Simulation summary

Mn3AlC (Pm-3m), j: 0.73, double counting: fixed, bands: r2scan, kelvin: 600 by r²SCAN+DMFT at 600 K with J = 0.73 eV and a fixed double counting -> smaller of the magnetic-ion shares of the valence and conduction band edge states in DMFT, taken as 0 when no gap exists or a wide band sets it 0.00 %